When InHf₂B₂ (Cmmm, orthorhombic) is calculated with r2SCAN, the reflectivity at 450 nm is 53 %, the reflectivity at 550 nm is 51 %, the reflectivity at 633 nm is 49 % and the reflectivity at 650 nm is 48 %.

When Ti6CP2 (P-62m) is calculated with r2SCAN, the reflectivity at 450 nm is 41 %, the reflectivity at 550 nm is 59 %, the reflectivity at 633 nm is 62 % and the reflectivity at 650 nm is 61 %.

We ran r2SCAN on InNi₄Sr₂Sb₃ (P4̄m2, tetragonal) and found that its reflectivity at 450 nm is 29 %, its reflectivity at 550 nm is 43 %, its reflectivity at 633 nm is 52 % and its reflectivity at 650 nm is 52 %.

We ran r2SCAN on Zn₄Au₃ (Immm, orthorhombic) and found that its reflectivity at 450 nm is 67 %, its reflectivity at 550 nm is 72 %, its reflectivity at 633 nm is 80 % and its reflectivity at 650 nm is 82 %.